When ordered Mg<sub>0.2</sub>Zn<sub>0.8</sub>S (Imm2, no. 44) is calculated with MACE-MPA-0 (machine-learned potential), the volume is 20.8 Å³ per atom.

We ran SevenNet-0 (machine-learned potential) on ordered Ge<sub>0.5</sub>Si<sub>0.5</sub>O<sub>2</sub> (C2, no. 5) and found that its volume is 16.1 Å³ per atom.